First-principles data

At the ωB97M-V//ωB97X-D3(BJ) level, the gas-phase dissociation GeCpCl3⁺ → GeCpCl2 + Cl⁺ (remark: not checked against measurements) shows a ΔE of dissociation at 0 K of 8.40 eV.
At the ωB97M-V//ωB97X-D3(BJ) level, the gas-phase dissociation Se(CF3)Cl⁺ → SeCl⁺ + CF3 (remark: not checked against measurements) shows a ΔE of dissociation at 0 K of 2.24 eV.
According to ωB97M-V//ωB97X-D3(BJ), the gas-phase dissociation Nb(NtBu)H3⁺ (rearranged) → Nb(NtBu)H2⁺ (rearranged) + H (remark: not checked against measurements; unsure, as CCSD(T) disagrees; a ground state's spin is unsure) has a ΔE of dissociation at 0 K of 2.43 eV.
At the ωB97M-V//ωB97X-D3(BJ) level, the gas-phase dissociation Ru(OMe)3⁺ → Ru(OMe)2 + OCH3⁺ (rearranged) (remark: not checked against measurements) shows a ΔE of dissociation at 0 K of 2.17 eV.
According to ωB97M-V//ωB97X-D3(BJ), the gas-phase dissociation SnF4(NHMe2)⁺ (in loosely held pieces) → SnF3(NHMe2) + F⁺ (remark: not checked against measurements) has a ΔE of dissociation at 0 K of 12.93 eV.
According to ωB97M-V//ωB97X-D3(BJ), the gas-phase dissociation WCp⁺ → W⁺ + Cp (remark: not checked against measurements; a ground state's spin is unsure; the ion may have a lower form) has a ΔE of dissociation at 0 K of 4.75 eV.
According to ωB97M-V//ωB97X-D3(BJ), ZnI⁺ → I⁺ + Zn (gas phase) (remark: not checked against measurements) has a ΔE of dissociation at 0 K of 3.02 eV.
At the ωB97M-V//ωB97X-D3(BJ) level, the gas-phase dissociation BMe(OEt)⁺ → BMe⁺ + OEt (remark: not checked against measurements; a structure keeps a stray imaginary mode) shows a ΔE of dissociation at 0 K of 7.88 eV.